AM05 run on cubic Ba2ScTiO6 (space group Fm-3m) (remark: doubtful) finished: formation energy = -3.0 eV/atom
DFT (r2SCAN) run on trigonal Al8AsSb7 (space group P3m1), Sn_Sb (site 2 of 7), 1 in every 21 substituted finished: lattice constant a = 4.304 Å, lattice constant c = 28.55 Å, mean distance from the doped site to its 4 nearest neighbours = 2.640 Å, change in volume per atom = 0.052 %
r2SCAN+rVV10 run on rhombohedral BaOsF6 (space group R-3m), Ca_Ba, 1 in every 4 substituted finished: net spin moment of the cell = 8 μB, largest spin moment on one atom = 1.205 μB
PET-OMat-S (machine-learned potential) run on hexagonal Mn3Ge (space group P63/mmc) finished: volume = 12 Å³/atom